A Ga atom (bonded to 4 O; 3.80 Å from the defect) at an O vacancy with one H 2.3 Å away (charge +1; as H on metal; the missing O was bonded to 1 In, 1 Ga and 1 Zn; the metals nearest to the vacant site are In at 2.1 Å, Zn at 2.4 Å, Ga at 3.3 Å, In at 3.5 Å and Zn at 3.7 Å) in amorphous InGaZnO4 of low density (5.24 g/cm³) was studied in HSE06 on r2SCAN geometries (remark: such values missed their lab check; a learned potential made the glass; includes a lasting rearrangement of the glass; the sign means little, as η is near 1), where its quadrupole coupling C_Q of ⁷¹Ga equals -13.6 MHz.
A Ga atom (bonded to 4 O; 2.81 Å from the defect) at interstitial H (charge -1; as a hydroxyl; nearest metals Zn at 2.4 Å, Zn at 2.5 Å, Ga at 2.6 Å, Ga at 2.8 Å and Zn at 3.0 Å) in amorphous Ga-Zn mixed oxide with a molar Ga-to-Zn ratio of 1:1 was studied in DFT-r2SCAN (remark: such values missed their lab check; a learned potential made the glass; metals trap two of the electrons; includes a lasting rearrangement of the glass), where its quadrupole coupling C_Q of ⁷¹Ga equals 6.3 MHz and its field-gradient asymmetry η equals 0.81.
Within DFT-r2SCAN, a Ga atom (bonded to 5 O; 3.16 Å from the defect) at interstitial H (charge -1; as H on metal; nearest metals Ga at 1.9 Å, In at 1.9 Å, Ga at 3.0 Å, Ga at 3.2 Å and Ga at 3.5 Å) in amorphous In-Ga oxide (In:Ga = 1:5) (remark: such values missed their lab check; a learned potential made the glass; usually not the lowest form at this charge) is found to have a quadrupole coupling C_Q of ⁷¹Ga of 15.0 MHz and a field-gradient asymmetry η of 0.81.
A Ga atom (bonded to 4 O at 1.83 to 1.86 Å) in amorphous Ga-Zn mixed oxide with a molar Ga-to-Zn ratio of 2:1 (undefected host, quenched structure no. 6) was studied in DFT-r2SCAN (remark: such values missed their lab check; a learned potential made the glass), where its quadrupole coupling C_Q of ⁷¹Ga equals 18.1 MHz and its field-gradient asymmetry η equals 0.45.
A Ga atom (neighbours O at 1.84, 1.88, 1.98 and 2.04 Å; H at 1.77 Å; nearest metal In at 3.30 Å; 1.77 Å from the defect) at an O vacancy holding one H (charge +1; as H on metal; the missing O was bonded to 1 In and 2 Ga; nearest metals Ga at 1.8 Å, Ga at 2.0 Å, In at 2.6 Å, In at 3.3 Å and In at 3.3 Å) in amorphous In-Ga mixed oxide with a molar In-to-Ga ratio of 2:1 was studied in HSE06 on r2SCAN geometries (remark: such values missed their lab check; a learned potential made the glass), where its quadrupole coupling C_Q of ⁷¹Ga equals 12.1 MHz and its field-gradient asymmetry η equals 0.65.
A Ga atom (bonded to 4 O at 1.84 to 1.89 Å) in non-crystalline In–Ga–Zn oxide with [In]:[Ga]:[Zn] = 3:2:1 (undefected host, quenched structure no. 5) was studied in HSE06 on r2SCAN geometries (remark: such values missed their lab check; a learned potential made the glass), where its quadrupole coupling C_Q of ⁷¹Ga equals 7.7 MHz.
A Ga atom (bonded to 4 O; 3.85 Å from the defect) at an O vacancy (charge +2; the missing O was bonded to 4 Zn; nearest metals Zn at 2.4 Å, Zn at 2.8 Å, Zn at 3.0 Å, Zn at 3.1 Å and Ga at 3.6 Å) in amorphous In-Ga-Zn oxide (In:Ga:Zn = 1:3:6) was studied in DFT-r2SCAN (remark: such values missed their lab check; a learned potential made the glass; includes a lasting rearrangement of the glass), where its quadrupole coupling C_Q of ⁷¹Ga equals 25.8 MHz and its field-gradient asymmetry η equals 0.55.
A Ga atom (bonded to 5 O; 2.43 Å from the defect) at interstitial H (charge +1; as a hydroxyl; nearest metals Ga at 2.4 Å, Ga at 2.4 Å, Ga at 2.4 Å, Ga at 2.5 Å and Ga at 2.9 Å) in amorphous Ga-Zn mixed oxide with a molar Ga-to-Zn ratio of 5:1 was studied in DFT-r2SCAN (remark: such values missed their lab check; a learned potential made the glass), where its quadrupole coupling C_Q of ⁷¹Ga equals 16.8 MHz and its field-gradient asymmetry η equals 0.70.